Simulation summary

compound  system  theory  remark  log₁₀ reaction probability per collision (100 °C, high-pressure limit)  log₁₀ reaction probability per collision (200 °C, high-pressure limit)  log₁₀ reaction probability per collision (300 °C, high-pressure limit)  log₁₀ reaction probability per collision (400 °C, high-pressure limit)
the gas-phase protolysis TaH3Cp2 + HBr → TaH2Cp2Br + H2  -  transition-state theory with Eckart tunneling on ωB97M-V//ωB97X-D3(BJ)  this method missed its lab check on rates  -10.3  -8.8  -7.7  -7.0
the gas-phase abstraction Ni(Me-amd)2 + CH3 → Ni(CH3NC(CH2)NCH3)(Me-amd) + CH4  Me-amd: N,N'-dimethylacetamidinate  transition-state theory with Eckart tunneling on ωB97M-V//ωB97X-D3(BJ)  not checked against measurements  -9.2  -8.3  -7.6  -7.1
the gas-phase abstraction Cu(Me-amd) + CH3 → Cu(CH3NC(CH2)NCH3) + CH4  Me-amd: N,N'-dimethylacetamidinate  transition-state theory with Eckart tunneling on ωB97M-V//ωB97X-D3(BJ)  not checked against measurements  -9.3  -8.4  -7.7  -7.1
the gas-phase ligand exchange SiH(N(CH3)2)3 + Zn(C2H5)2 → SiH(CH2CH3)(N(CH3)2)2 + Zn(N(CH3)2)(C2H5)  -  transition-state theory with Eckart tunneling on ωB97M-V//ωB97X-D3(BJ)  not checked against measurements  -20.1  -17.6  -15.8  -14.6
gas-phase oxidative insertion of Rh(Me-amd)(CO) into CH4 to form RhH(Me-amd)(CH3)(CO)  Me-amd: N,N'-dimethylacetamidinate  transition-state theory with Eckart tunneling on ωB97M-V//ωB97X-D3(BJ)  this method missed its lab check on rates; overstated, as the saddle lies below the reactants; may be far slower at low pressure  -3.1  -3.3  -3.4  -3.4
the gas-phase reaction Mo(CO)5 + SiH(OSiH3)3 → MoH(Si(OSiH3)3)(CO)5  second reactant: a molecular model of a hydride; surface modeled: silica  transition-state theory with Eckart tunneling on ωB97M-V//ωB97X-D3(BJ)  not checked against measurements; in ωB97M-V at 300 °C it's limited by collisions, so only an upper bound; a lower saddle may exist; part of the path wasn't followed, so the barrier may be higher; overstated, as the saddle lies below the reactants  0.0  0.0  0.0  -0.3
the gas-phase ligand exchange WH2Cl3 + SiH4 → WH3Cl2 + SiH3Cl  -  transition-state theory with Eckart tunneling on ωB97M-V//ωB97X-D3(BJ)  not checked against measurements; a structure keeps a stray imaginary mode; strong spin-orbit coupling is left out  -13.0  -11.3  -10.2  -9.4
the gas-phase abstraction Ti(CH3)2Cp2 + Cl → Ti(CH2)(CH3)Cp2 + HCl  -  transition-state theory with Eckart tunneling on ωB97M-V//ωB97X-D3(BJ)  not checked against measurements; in ωB97M-V at 300 °C it's limited by collisions, so only an upper bound; overstated, as the saddle lies below the reactants  0.0  0.0  0.0  0.0
gas-phase oxidative addition of HBr to the acetylacetonate complex Rh(C2H4)2(acac), yielding the bromine-bearing product RhH(C2H4)2(acac)Br  acac: acetylacetonate  transition-state theory with Eckart tunneling on ωB97M-V//ωB97X-D3(BJ)  this method missed its lab check on rates; part of the path wasn't followed, so the barrier may be higher; may be far slower at low pressure  -9.3  -8.2  -7.5  -6.9
InHCl2 + SiH4 → InH2Cl + SiH3Cl (gas-phase ligand exchange)  -  transition-state theory with Eckart tunneling on ωB97M-V//ωB97X-D3(BJ)  not checked against measurements  -15.2  -12.8  -11.2  -10.1
gas-phase proton-transfer reaction GeCl4 + CH3CH2OH → GeCl3OCH2CH3 + HCl  -  transition-state theory with Eckart tunneling on ωB97M-V//ωB97X-D3(BJ)  this method missed its lab check on rates  -14.0  -12.2  -11.0  -10.2
protonolysis reaction In(CH3)3 + (CH3)2NNH2 → In(CH3N(CH3)NH)(CH3)2 + CH4 in the gas phase  -  transition-state theory with Eckart tunneling on ωB97M-V//ωB97X-D3(BJ)  this method missed its lab check on rates  -14.4  -12.8  -11.7  -10.9
gas-phase abstraction Ru(cymene)(chd) + OH → Ru(cyclo[CH2CHCHCHCHCH])(cymene) + H2O  chd: 1,3-cyclohexadiene, cymene: p-cymene  transition-state theory with Eckart tunneling on ωB97M-V//ωB97X-D3(BJ)  not checked against measurements; overstated, as the saddle lies below the reactants  -2.7  -3.0  -3.1  -3.2
gas-phase proton-transfer reaction Ti(NH2)I3 + NH3 → Ti(NH2)2I2 + HI  -  transition-state theory with Eckart tunneling on ωB97M-V//ωB97X-D3(BJ)  this method missed its lab check on rates  -11.6  -10.1  -9.1  -8.4
gas-phase proton-transfer reaction ZrClI3 + HI → ZrI4 + HCl  -  transition-state theory with Eckart tunneling on ωB97M-V//ωB97X-D3(BJ)  this method missed its lab check on rates  -10.4  -9.0  -8.1  -7.5
gas-phase protonolysis of CpTa(CO)4 by HBr, giving TaBr(CO)4 and CpH  -  transition-state theory with Eckart tunneling on ωB97M-V//ωB97X-D3(BJ)  this method missed its lab check on rates  -23.9  -19.8  -17.1  -15.2
gas-phase oxidative addition of HI to the acetylacetonate complex Rh(C2H4)2(acac), yielding the iodine-bearing product RhH(C2H4)2(acac)I  acac: acetylacetonate  transition-state theory with Eckart tunneling on ωB97M-V//ωB97X-D3(BJ)  this method missed its lab check on rates; part of the path wasn't followed, so the barrier may be higher; may be far slower at low pressure  -6.5  -6.1  -5.8  -5.5
gas-phase proton-transfer reaction HfH2(CH3O)2 + H2 → HfH3(CH3O) + CH3OH  -  transition-state theory with Eckart tunneling on ωB97M-V//ωB97X-D3(BJ)  this method missed its lab check on rates; in ωB97M-V at 300 °C it's limited by the products' separation, so only an upper bound  -26.7  -20.9  -17.3  -15.1
gas-phase proton-transfer reaction Si(CH3)4 + PH3 → CH3Si(CH3)2PH2 + CH4  -  transition-state theory with Eckart tunneling on ωB97M-V//ωB97X-D3(BJ)  this method missed its lab check on rates  -44.3  -35.8  -30.2  -26.2
gas-phase ligand exchange Ta((CH3)3CN)(N(CH3)2)3 + Al(CH3)3 → Ta((CH3)3CN)(N(CH3)2)2(CH3) + Al(N(CH3)2)(CH3)2  -  transition-state theory with Eckart tunneling on ωB97M-V//ωB97X-D3(BJ)  not checked against measurements; overstated, as the saddle lies below the reactants; the pair may be trapped as a complex  -5.0  -5.6  -6.0  -6.2
the gas-phase reaction RuCp2 + Si(OCH3)(OSiH3)3 → Ru(CH3O)Cp + Si(OSiH3)3(cyclo[CHCHCHCHCH])  second reactant: a molecular model of a methoxy group; surface modeled: silica  transition-state theory with Eckart tunneling on ωB97M-V//ωB97X-D3(BJ)  not checked against measurements; another of the model's groups binds in the highest saddle, which may lie too low; a lower saddle may exist  -50.2  -41.2  -35.2  -31.0
MoO2Cl2 + BBr3 → MoO2BrCl + BBr2Cl (gas-phase ligand exchange)  -  transition-state theory with Eckart tunneling on ωB97M-V//ωB97X-D3(BJ)  not checked against measurements  -10.1  -9.2  -8.6  -8.2
gas-phase ligand exchange Ru(acac)3 + BH3 → RuH(acac)2 + BH2OC(CH3)(CHC(CH3)(O))  acac: acetylacetonate  transition-state theory with Eckart tunneling on ωB97M-V//ωB97X-D3(BJ)  not checked against measurements; overstated, as the saddle lies below the reactants  -3.2  -3.7  -4.0  -4.2
gas-phase abstraction Ti(N(CH3)2)2Cl2 + H → Ti(N(CH3)2)2Cl + HCl  -  transition-state theory with Eckart tunneling on ωB97M-V//ωB97X-D3(BJ)  not checked against measurements; a lower saddle may exist  -8.2  -7.3  -6.6  -6.0
gas-phase silylation TaH3Cp2 + SiH4 → TaH3(SiH3)Cp + CpH  -  transition-state theory with Eckart tunneling on ωB97M-V//ωB97X-D3(BJ)  not checked against measurements  -34.0  -27.6  -23.5  -20.6
MoH3Cl + SiH4 → MoH4 + SiH3Cl (gas-phase ligand exchange)  -  transition-state theory with Eckart tunneling on ωB97M-V//ωB97X-D3(BJ)  not checked against measurements  -13.4  -11.2  -9.8  -8.8
gas-phase protolysis Pt(CH3)(cod)F + HF → Pt(cod)F2 + CH4  cod: 1,5-cyclooctadiene  transition-state theory with Eckart tunneling on ωB97M-V//ωB97X-D3(BJ)  this method missed its lab check on rates  -21.6  -18.0  -15.7  -14.0
gas-phase protolysis TaH3Cp2 + HI → TaH2Cp2I + H2  -  transition-state theory with Eckart tunneling on ωB97M-V//ωB97X-D3(BJ)  this method missed its lab check on rates  -9.8  -8.4  -7.4  -6.7
conversion of gaseous Ta((CH3)3CN)(N(CH3)2)3 and Si2H6 into gaseous Ta(SiH3NC(CH3)3)(N(CH3)2)3(SiH3) via addition  -  transition-state theory with Eckart tunneling on ωB97M-V//ωB97X-D3(BJ)  not checked against measurements; a lower saddle may exist; may be far slower at low pressure  -24.1  -20.4  -17.9  -16.2
gas-phase protolysis Ti(CH3CH(CH3)O)4 + CH3OH → Ti(CH3CH(CH3)O)3(CH3O) + CH3CH(CH3)OH  -  transition-state theory with Eckart tunneling on ωB97M-V//ωB97X-D3(BJ)  this method missed its lab check on rates  -7.0  -6.8  -6.6  -6.5
gas-phase proton-transfer reaction SiF4 + CH3CH2OH → SiF3OCH2CH3 + HF  -  transition-state theory with Eckart tunneling on ωB97M-V//ωB97X-D3(BJ)  this method missed its lab check on rates  -14.7  -12.7  -11.4  -10.4
the gas-phase protolysis Ti(N(CH3)2)2Cl2 + HI → Ti(N(CH3)2)2ClI + HCl  -  transition-state theory with Eckart tunneling on ωB97M-V//ωB97X-D3(BJ)  this method missed its lab check on rates  -11.4  -9.9  -9.0  -8.3